Calculated properties

Compound  Symmetry  Theory  Result
CaRuIrGe2  I-4m2  r²SCAN  nearest-neighbour Ir–Ge distance 2.43 Å; nearest-neighbour Ru–Ge distance 2.43 Å; nearest-neighbour Ca–Ge distance 3.26 Å
C6H3O3NI2  P-1  r2SCAN+rVV10  nearest-neighbour H–O distance 0.98 Å; nearest-neighbour C–H distance 1.08 Å; nearest-neighbour O–N distance 1.23 Å; nearest-neighbour C–O distance 1.33 Å; NN C–C separation 1.38 Å; nearest-neighbour C–I distance 2.08 Å
Nb2V2GeSi  P4mm  r²SCAN  nearest-neighbour V–Si distance 2.52 Å; nearest-neighbour V–Ge distance 2.57 Å; nearest-neighbour Nb–Si distance 2.62 Å; nearest-neighbour Nb–Ge distance 2.64 Å
PtAu5Zn8  I-4  r²SCAN  nearest-neighbour Pt–Zn distance 2.55 Å; nearest-neighbour Au–Zn distance 2.58 Å